| crystal | space group | method | magnetic moment on the protactinium atom [μ_B] |
|---|---|---|---|
| Cs2Sc2PaTe6 | C2/m | r²SCAN+rVV10 | 1.05 |